Simulation summary

[HSE06 hybrid DFT] monoclinic HfO₂, Hf-site Sr (SrHf): metastable transition level ε(2-/-) measured from the VBM = 1.08 eV, metastable transition level ε(2-/-) measured down from the CBM = 4.60 eV